r²SCAN+rVV10 run on 3-atom Ir cluster on the bare RuAl(110) surface, without surface reaction (remark: this method missed its lab check; the program warned about an electronic state; the slab's magnetism may be an artefact) finished: energy of the heaped or upright form less the flat-lying form = 1.66 eV
B3LYP-D4/C-PCM run on aqueous cleavage of the Si-Si bond of SiF-Si under the dimer of a nine-atom cage cut from Si(100) and capped with H (a cluster model of silicon) by F⁻, associative attack at 1 molar etchant, with 3 more water molecules included explicitly (remark: this method missed its lab check; rough, as its top isn't a saddle) finished: Gibbs free energy at 25 °C of the upper point relative to the lower point (points taken from the ωB97M-V barrier) = 92.3 kJ mol⁻¹